Simulation summary

Calculations on Co2Ni3Al3 (space group Amm2) (at 10 GPa) with r²SCAN (remark: doubtful: it relaxed to a cell whose proportions differ from the given one's by over 8%) yield a density of states within about 0.2 eV of the Fermi level of 0.447 states/eV per atom, a spin polarisation near the Fermi level of -11.50 % and a largest spin moment on one atom of 1.641 μB. With GGA-PBEsol, we obtain for MnPdN2 (space group I-42d) (on the lattice of MnNiN2) a density of states within about 0.2 eV of the Fermi level of 0.558 states/eV per atom. With GGA-PBEsol, we obtain for MgPt6Ga (space group P4/mmm) a density of states within about 0.2 eV of the Fermi level of 0.672 states/eV per atom, a shear modulus (Hill average) of 91.58 GPa, a Young's modulus (Hill average) of 242.5 GPa, an elastic constant C11 of 311.7 GPa, an elastic constant C12 of 186.4 GPa and an elastic constant C13 of 188.8 GPa. Calculations on LaCuAuSn2 (space group I-4m2) (keeping the LaCuAuGe2 lattice) with r²SCAN+SOC yield a density of states within about 0.2 eV of the Fermi level of 0.253 states/eV per atom. With MS0, we obtain for Pd4In3Sn2Sb (space group P3m1) (keeping the Au4In3Sn2Sb lattice) a density of states within about 0.2 eV of the Fermi level of 0.385 states/eV per atom. Calculations on CaMnAlIn2 (space group P4/mmm) (keeping the BaMnAlIn2 lattice) with rMS-RPBEl (remark: doubtful) yield a density of states within about 0.2 eV of the Fermi level of 0.405 states/eV per atom and a largest spin moment on one atom of 2.351 μB. With GGA-PBEsol, we obtain for VWO5 (space group Cm) a density of states within about 0.2 eV of the Fermi level of 0.322 states/eV per atom, a spin polarisation near the Fermi level of 86.41 % and a largest spin moment on one atom of 0.699 μB. Calculations on NbWMo6 (space group P4/mmm) with r²SCAN yield a density of states within about 0.2 eV of the Fermi level of 0.481 states/eV per atom. With HSE06+D3(BJ), we obtain for HfNbPtS6 (space group P3m1) (+1% uniaxial strain parallel to [11-20]) a density of states within about 0.2 eV of the Fermi level of 0.183 states/eV per atom. With r²SCAN, we obtain for PbHg4S5 (space group I4/mmm) (at 0.5 GPa) a density of states within about 0.2 eV of the Fermi level of 0.244 states/eV per atom. With r²SCAN, we obtain for Ti2WHf3 (space group P4/mmm) a density of states within about 0.2 eV of the Fermi level of 1.688 states/eV per atom. With HSE, we obtain for MoRu3Ni2 (space group Amm2) (-1% uniaxial strain parallel to [100]) (remark: doubtful: the k-mesh, or the interpolation on it, may be too coarse) a density of states within about 0.2 eV of the Fermi level of 0.709 states/eV per atom.